zinc-blende CdTe [F-43m], interstitial B
functional: r²SCAN+rVV10
Bader charge of the B atom in charge state +3: 0.06 e
Bader charge of the B atom in charge state +1: -0.02 e
Bader charge of the B atom in charge state 0: -0.21 e
Bader charge of the B atom in charge state -1: -0.21 e